Computed values

formula; system; method; remark; result
Hf at an Ta site in a-Ta36Si14N50; mean over sites; PBEsol on r²SCAN geometries; "not checked against measurements; a learned potential made the glass; only 1 site gave a value"; substitution energy (against bulk Hf and bulk Ta) -0.62 eV
SiH4 precursor or reactant on a dried a-SiO2 film surface with strained, exposed Si and 1.4 free OH/nm²; coverage 0.69 per nm², intact; r²SCAN+rVV10; "one small patch, and a learned potential made the glass; the surface is metastable, as it has a lower form; at best metastable, as a reacted form is lower in r2SCAN+rVV10"; "net Bader charge on the adsorbate 0.01 e; vacuum level shift on adsorption 0.10 eV"
clean W(110); "reaction MoCl5 → MoCl4* + Cl* at a full inhibitor layer of benzotriazole (bound by benzotriazole → C6H5N3*; 2.0 per nm²), less one molecule per cell,, 1.48 nm² cell"; r²SCAN+rVV10; -; "Bader charge of the reacting Mo atom at the transition state 1.03 e; Bader charge of the reacting Cl atom at the transition state -0.61 e"
an interstitial O2 molecule in amorphous InGaZnO4 (cooled at 270 K/ps); at a site beside a void where it rests at charge 0 as a triplet O2 molecule, with O bonded to no metal, and O bonded to no metal; hybrid DFT (HSE06); "a learned potential made the glass; not checked against measurements, and a related check on crystals missed; one site in one model"; effective correlation energy U 0.71 eV
the gas-phase silylation RhCl(CO)2 + Si2Cl6 → Rh(SiCl3)(CO)2 + SiCl4; -; PBE0-D3(BJ)//ωB97X-D3(BJ); not checked against measurements; transition-state enthalpy at 298 K (relative to the separated reactants, singlet path, step 1 of 2) -14.5 kJ/mol
alpha-alumina; pair made of a nitrogen-for-oxygen substitution and an aluminum-site vacancy, charge -1, spin 1/2, about C1 symmetry, nucleus: O with 4 Al at 1.84 to 1.94 Å, 2.42 Å from the atom with the most spin; r²SCAN on HSE06 geometries; -; "quadrupole coupling eQVzz/h of ¹⁷O 1.92 MHz; net spin on the atom (in its Voronoi cell) 0.028 electrons"
reaction Rh(acac)3* → Rh(CH3C(O)CHC(CH2)O)(acac)2* + H* on Rh(111) precovered with 23.5 B per nm²; 1.57 nm² cell, acac: acetylacetonate; rev-vdW-DF2; "this method missed its lab check on clean surfaces' barriers; the surface itself rearranges; the layer rearranges into a higher form than its reference, and a lower one may exist; the layer has a lower arrangement that the search missed; the search may have missed a lower arrangement of the layer"; reverse activation barrier from the separately adsorbed products 3.95 eV
bare (-111) surface of monoclinic ZrO2; "surface O atom (bonded to 3 Zr, and to Mo of the adsorbate; 1.2 Å below the adsorbate-free surface's top heavy atom) beside the adsorbed product of the step MoO2Cl2 → MoO2Cl* + Cl*, coverage 0.75 per nm²"; r²SCAN+rVV10; the product may have lower forms; "shortest bond length O-Zr 2.13 Å; longest bond length O-Zr 2.25 Å; bond length O-Mo (to the adsorbate) 2.23 Å"